[HSE06+D3(BJ)] AuSb4Te7 [P-3m1], Bi substituting for Sb (site 2 of 2), 1 in 12: density of states within about 0.4 eV of the Fermi level = 0.264 states/eV per atom
[r2SCAN+D3(BJ)+SOC] Y3PtAl3Ge2 [P-62m, #189]: density of states within about 0.2 eV of the Fermi level = 0.391 states/eV per atom
[r2SCAN meta-GGA] Ag2HgSnSe2Te2 [C2, #5], Cd_Ag, 1 in 8: substitution energy = -0.5 eV
[HSE06 hybrid DFT] Sb2AsS2 [C2/m, #12], Pd_S (3-fold site), 1 in 12: computed widest gap near the Fermi level = 0.575 eV, computed gap between filled and empty levels = 0.575 eV
[WC] ruthenium monoboride (RuB) [I41md, #109], (110) surface plane, 7.0 Å film (remark: doubtful: it includes the strain energy of another functional's geometry): surface energy = 3.0 J/m2
[rev-vdW-DF2] Nb3S4 [P63/m, #176], Ta_Nb, 1 in 12 (remark: doubtful: it includes the strain energy of another functional's geometry): substitution energy = 0.2 eV
[PET-MAD-S 1.6 (machine-learned potential)] BeZnCd4Te6 [Cm]: shear modulus (Hill average) = 17.24 GPa, Young's modulus (Hill average) = 45.53 GPa, highest zone-centre vibration of the computed cell = 403.3 cm⁻¹, energy of mixing from BeCd2Te3 and ZnCd2Te3 in the Cmc21 structure = 0.736 meV/atom, Poisson's ratio (Hill average) = 0.321, longitudinal speed of sound in a polycrystal = 3.394 km/s
[SCAN] A15 trimolybdenum silicide, Pb_Mo, 1 in 24 (remark: doubtful: the average over energy may be far from the value at the Fermi level itself, and can even change the other way): density of states within about 0.4 eV of the Fermi level = 0.509 states/eV per atom